{"formula": "KCN", "sg": "Pmmn", "case": "(001) surface, 5.3 Å film", "xc": "PBEsol+D3(BJ)", "CBM depth below vacuum [eV]": 1.10}
{"formula": "monoclinic ordered HgS0.6Se0.4(100) slab", "sg": "C2, no. 5", "case": "18.9 Å thick", "xc": "HISS+SOC", "CBM depth below vacuum [eV]": 5.18}
{"formula": "tetragonal Ge2Si(101) slab", "sg": "I4_1/amd, no. 141", "case": "11.6 Å film with H-terminated surfaces", "xc": "DFT-r2SCAN", "CBM depth below vacuum [eV]": 3.32}
{"formula": "trigonal ordered Hg0.25Zn0.75Se(11-20) slab", "sg": "P3m1, no. 156", "case": "10.1 Å thick", "xc": "N12", "CBM depth below vacuum [eV]": 3.98}
{"formula": "rhombohedral ordered MoSe1.75S0.25", "sg": "R3m, no. 160", "case": "sheet, number of layers: 2", "xc": "r²SCAN+D3(BJ)", "remark": "doubtful", "CBM depth below vacuum [eV]": 3.96}
{"formula": "rhombohedral SrCaNCl(11-20) slab", "sg": "R3m, no. 160", "case": "11.2 Å thick", "xc": "revTPSS", "CBM depth below vacuum [eV]": 1.41}
{"formula": "VSe2H", "sg": "R3m", "case": "sheet, 2 layers", "xc": "vdW-DF3-opt1", "CBM depth below vacuum [eV]": 4.64}
{"formula": "orthorhombic RbAu2PSe4(100) slab", "sg": "I222, no. 23", "case": "12.8 Å thick", "xc": "DFT (LDA)", "CBM depth below vacuum [eV]": 3.50}